First-principles data

## aminated monoclinic HfO2(001), with 3.8 bridging NH2 and 3.8 bridging OH per nm², reaction N-H* + SiMe3(NMe2) → N-SiMe3* + HNMe2 (first ligand exchange), 1.06 nm² slab cell
r²SCAN+rVV10 results
R(H-N) in the transition-state geometry, new bond: 1.04 Å
R(Si-N) in the transition-state geometry, new bond: 2.52 Å
TS bond length of the N–H bond that is cleaved: 1.87 Å
TS bond length of the Si–N bond that is cleaved: 1.90 Å
lower bound on the TS imaginary frequency: 130 cm-1

## hydroxylated monoclinic ZrO2(-111), with 4.5 bridging OH per nm², reaction O-H* + O-Hf(NEtMe)3* → (O)2Hf(NEtMe)2* + HNEtMe (later ligand exchange; following O-H* + Hf(NEtMe)4 → O-Hf(NEtMe)3* + HNEtMe; the grafted Hf is bonded to two O of the surface), 1.33 nm² cell
r²SCAN+rVV10 results
R(H-N) in the transition-state geometry, new bond: 1.37 Å
TS bond length of the O–H bond that is cleaved: 1.16 Å
TS bond length of the Zr–N bond that is cleaved: 3.31 Å
TS bond length of the Hf–N bond that is cleaved: 2.21 Å
lower bound on the TS imaginary frequency: 732 cm-1